Al1 Ga5 P2 Sb4 in P1, neutral Ga monovacancy (VGa) (site 1 of 3), 24-atom cell by r²SCAN → theoretical width of the largest electronic gap close to EF 0.542 eV, theoretical ε(lowest unoccupied) − ε(highest occupied) 0.000 eV
potarite (PdHg) in P4/mmm, Au dopant on a Pd site (AuPd), 5% Au by r²SCAN → density of states N(E) averaged over approximately EF ± 0.4 eV 0.292 states/eV per atom
N5 Ta4(100) surface in I4/m, 13.6 Å film by GGA-PBEsol → surface energy per unit area 2.38 J m⁻²
Cl3 I1 In2 Rb1 Tl1 in Pm by HSE → bulk modulus 9 GPa
Ga1 In2 N5 Sc2(100) surface in C2/m, 9.2 Å film by HSE → theoretical bandgap energy 0.00 eV
Rh4NiZnIn2 in P4/mmm by r²SCAN → density of states N(E) averaged over approximately EF ± 0.4 eV 0.520 states/eV per atom, spin polarisation near the Fermi level -51.72 %, max. atomic spin moment ms 1.147 Bohr magnetons
zinc orthogermanate (Zn₂GeO₄) in I4₁/amd, Sn dopant on a Ge site (SnGe), 1 in 4 by LDA (remark: doubtful: it includes the strain energy of another functional's geometry) → ΔE_sub 0.61 eV
Ca3 Pt1 Sr1 in Pm3̄m, neutral Sr on the Ca site (SrCa), 40-atom cell by HSE12 → density of states N(E) averaged over approximately EF ± 0.4 eV 0.524 states/eV per atom